Computed values

Pd₂CuIn(11-20) surface (P3m1), slab thickness = 5.8 Å by r²SCAN -> surface energy per unit area 0.96 J m-2
NaTaOCl4 (C2/m), sheet, 1 layer by LDA -> calculated energy band gap 2.87 eV
Tl4C2SeS5 (C2) by r²SCAN -> formation enthalpy -0.15 eV atom⁻¹
CoNi₂Cu₂Al₅ (P4mm), Mn-on-Cu substitution (next to 8 Al, 5 Cu and 1 Ni), 1 of 8 replaced by GGA-PBEsol -> D(E) averaged from about 0.4 eV below to about 0.4 eV above EF 0.416 states/eV per atom, near-EF spin polarization -0.74 %, maximum spin magnetic moment on a single atom 1.105 μ_B
SrPdAu₄ (P-6m2), Na-on-Sr substitution, 1 of 6 replaced by r²SCAN -> unit cell dimension a 5.606 angstrom, c 4.535 angstrom, average nearest-neighbor distance at the 18-coordinate dopant site 3.466 angstrom, lattice volume change on a per-atom basis -0.644 %
wolframite-type FeMoO4 (P2/c) by HSE06 (remark: doubtful: it includes the strain energy of another functional's geometry) -> formation enthalpy -1.79 eV atom⁻¹; vs experimental value: FeMoO4 (phase not stated): formation enthalpy -1075 kJ/mol (298 K)
ordered NaBr₀.₂₅I₀.₇₅ (Pm-3m), Te-on-I substitution, 1 of 12 replaced by MGGAC -> total spin moment per cell 0.994 μ_B, maximum spin magnetic moment on a single atom 0.439 μ_B
GeSi₄C₄Sn (Cm), Ga-on-Ge substitution, 1 of 5 replaced by r²SCAN -> unit cell dimension a 5.575 angstrom, unit-cell parameter b 17.85 angstrom, c 3.107 angstrom, average nearest-neighbor distance at the 4-coordinate dopant site 2.527 angstrom, lattice volume change on a per-atom basis -0.057 %
In3AlAs2Sb2 (Fmm2), neutral In vacancy (site 2 of 2), 32-atom cell, from the pure elements by HSE06 (remark: doubtful: it includes the strain energy of another functional's geometry) -> formation enthalpy 3.38 eV
NaC₂O₂ (P2₁/c), neutral C vacancy (site 1 of 2), 40-atom supercell, elemental reference states by SCAN+rVV10 (remark: doubtful: it includes the strain energy of another functional's geometry) -> formation enthalpy 1.02 eV
Al₆PAs₅ (P-4m2), neutral Al vacancy (site 1 of 3), 48 atoms per supercell by HSE06 (remark: doubtful: the cells may differ in a second way, such as a distortion that only some of them made, so their differences needn't come from the stated change) -> calculated widest band gap in the vicinity of the Fermi level 1.432 eV
HgSbP(11-20) surface (P3m1), slab thickness = 5.8 Å by HSE06 -> calculated direct band gap 1.066 eV
CaCu4Zn4 (I4/m), (101) surface, 3.8 Å film by HSE03 (remark: doubtful) -> D(E) averaged from about 0.2 eV below to about 0.2 eV above EF 0.191 states/eV per atom
Be₂HgZnTeSe₃ (Cm) by HSE06 (remark: doubtful: it includes the strain energy of another functional's geometry) -> excess enthalpy over a mechanical mixture of P3m1 Be₂HgZnTe₄ and P3m1 Be₂HgZnSe₄ 33.21 meV atom⁻¹
H₃GaNF₃ (C2), Zn-on-Ga substitution, 1 of 6 replaced by HLE16 -> total spin moment per cell 1 μ_B, maximum spin magnetic moment on a single atom 0.510 μ_B
Y4Ir2Pd (R-3m), (10-11) surface, 8.2 Å film by HSE06 -> work function φ 2.72 eV
Si3C2Ge (P-4m2) by vdW-DF2 -> D(E) averaged from about 0.4 eV below to about 0.4 eV above EF 0.150 states/eV per atom
Ag₈As(1 0 0) surface (I4/mmm), slab thickness = 17.3 Å by r2SCAN+SOC -> calculated energy band gap 0.00 eV
InAl₅As₆ (C2) by HSEsol -> calculated energy band gap 2.02 eV
AgCuAl(1 0 0) surface (P2₁/m), slab thickness = 8.2 Å by SOGGA -> work function φ 4.13 eV
Nb2Sn2S7Se (P3m1), neutral S-on-Sn antisite (site 2 of 2), 36-atom cell, from the pure elements by LDA (remark: doubtful: it includes the strain energy of another functional's geometry) -> formation enthalpy 2.28 eV
ordered Hg₀.₄Zn₀.₆Te(11-20) surface (R3m), slab thickness = 6.6 Å by r²SCAN -> calculated direct band gap 1.566 eV
B2 NiMn (Pm-3m) by GGA-PBEsol -> D(E) averaged from about 0.4 eV below to about 0.4 eV above EF 0.798 states/eV per atom, near-EF spin polarization -41.65 %, maximum spin magnetic moment on a single atom 3.432 μ_B
Cs2AgAuCl6 (I4/mmm), (100) surface, 7.2 Å film by HSE06 -> E_vac − E_VBM 7.14 eV
SrCo₂Ga₂, (100) thin film, film thickness ~10 Å by GGA-PBEsol -> magnetic moment 0.12 Bohr magnetons per atom
Y₃Pd₄Ga₄ (C2/m), Pb-on-Ga substitution, 1 of 12 replaced by HSE06 (remark: doubtful: it includes the strain energy of another functional's geometry) -> substitution energy 0.95 eV
AlGa₃S₄Se₂ (Cm) by GGA-PBEsol -> harmonic mean of the directional hole effective masses 0.668 m_0, G_VRH 18.87 GPa, VRH-averaged elastic modulus E 46.36 GPa, Γ-point frequency of the computational cell's topmost phonon branch 457.5 cm^-1, excess enthalpy over a mechanical mixture of I41md Ga₂S₂Se and I41md Al₂S₂Se 1.105 meV atom⁻¹, Poisson's ratio (Voigt–Reuss–Hill average) 0.228
MnRuSe₂ (P-4m2), isolated sheet, number of layers: 3 by r2SCAN+D3(BJ) (remark: doubtful) -> work function φ 4.49 eV
Rb₄CuAu₃O₈ (Cm) by MACE-MPA-0 (machine-learned potential) -> G_VRH 13.65 GPa, VRH-averaged elastic modulus E 35.86 GPa, Γ-point frequency of the computational cell's topmost phonon branch 590.7 cm^-1, excess enthalpy over a mechanical mixture of Cmcm RbCuO₂ and Cmcm RbAuO₂ 2.073 meV atom⁻¹, Poisson's ratio (Voigt–Reuss–Hill average) 0.313, polycrystalline longitudinal sound velocity 3.110 km s⁻¹
ZnTiO₃(0 1 0) surface (Cmc2₁), slab thickness = 20.5 Å by HISS -> calculated energy band gap 4.78 eV; vs experimental value: bulk ZnTiO3 (R-3): band gap 3.1 eV
CaNiO (P4₂/mmc) by optB88-vdW -> calculated energy band gap 0.00 eV
In4N2PAs (P-42m), Si substituting for P, 1 in 4 by r²SCAN (remark: doubtful) -> total spin moment per cell 0.258 μ_B, maximum spin magnetic moment on a single atom 0.037 μ_B